| Formula | Space group | Case | Method | Remark | Result |
|---|---|---|---|---|---|
| wurtzite-stannite Ag2ZnGeS4 | - | mercury-on-zinc substitution, 1 in 4 | r2SCAN meta-GGA | - | energy of substitution 1.46 eV |
| orthorhombic Rh3Ni | Pmmm, no. 47 | (1 1 0)-oriented surface, 4.3 Å film | DFT (PBEsol) | doubtful | net spin moment 0.24 μB per atom |